Computed values

β-Y2Si2O7 in C2/m, Sb substituting for Si, 1 in 6 by DFT-PBEsol → M_tot per cell 1 μ_B, largest atomic spin magnetic moment 0.205 μ_B
CrReO4 in P-43m, Bi substituting for Cr, 1 in 8 by DFT (r2SCAN) (remark: doubtful) → M_tot per cell 35 μ_B
NaHF2 in I4/mcm, neutral vacancy on the sodium sublattice (V_{Na}), cell size N_atoms = 32 by TPSS → M_tot per cell 1 μ_B, largest atomic spin magnetic moment 0.087 μ_B
Si2CO6 in C2, carbon-site aluminum (Al_{C}), 1 out of 4 by DFT (LDA) (remark: doubtful) → M_tot per cell 0.926 μ_B
RbLiO in P6_3/mmc, lithium-site lead (Pb_{Li}), 1 out of 8 by RPBE (remark: doubtful) → M_tot per cell 1 μ_B
6H-ZnS in P63mc, Cl substituting for S (site 2 of 3), 16.7% Cl by DFT-PBEsol (remark: doubtful) → M_tot per cell 0.225 μ_B, largest atomic spin magnetic moment 0.070 μ_B
ordered Ge0.625Si0.375 in P3m1, neutral vacancy on the germanium sublattice (V_{Ge}) (site 5 of 5), cell size N_atoms = 32 by DFT (r2SCAN) (remark: doubtful: the smearing may have much effect on the result) → M_tot per cell 0.001 μ_B, largest atomic spin magnetic moment 0.000 μ_B
MgO in Fm-3m, N substituting for O, 1 in 16 by DFT-PBEsol → M_tot per cell 0.999 μ_B, largest atomic spin magnetic moment 0.436 μ_B
2H-WSe2, tungsten-site bismuth (Bi_{W}), 1 out of 8 by DFT-PBE (remark: doubtful) → M_tot per cell 0.000 μ_B, largest atomic spin magnetic moment 0.000 μ_B
wurtzite AlN in P63mc, neutral N vacancy, 36-atom cell by PBE+D3(BJ) → M_tot per cell 0.999 μ_B, largest atomic spin magnetic moment 0.038 μ_B
Zr3GeO8 in I-42m, V substituting for Zr (4-fold site), 16.7% V by LAK → M_tot per cell 1 μ_B, largest atomic spin magnetic moment 0.986 μ_B
GeBi2Sb2Se7 in P3m1, bismuth-site tin (Sn_{Bi}) (site 1 of 2), 1 out of 6 by DFT (r2SCAN) (remark: doubtful) → M_tot per cell 0.333 μ_B, largest atomic spin magnetic moment 0.052 μ_B